First-principles data

## TcMnF6 (R-3, No. 148)
r2SCAN results
energy of formation: -2.7 eV per atom